Simulation summary

| formula | system | method | remark | result |
|---|---|---|---|---|
| Pd on Mo's site in amorphous Mo2C | mean over sites | r2SCAN | not checked against measurements; a learned potential made the glass; sites were chosen for an easy hop of the host's atom | energy gained on bringing a Mo vacancy from far away to a neighbouring site 0.48 eV |
| B on Mo's site in amorphous Mo2C | mean over sites | RPBE on r²SCAN geometries | not checked against measurements; a learned potential made the glass; some hops differ from the host atom's; only 2 sites gave a value; sites were chosen for an easy hop of the host's atom | energy gained on bringing a Mo vacancy from far away to a neighbouring site 0.15 eV; relative activation energy for vacancy hopping vs Mo (barrier difference less binding) 0.20 eV |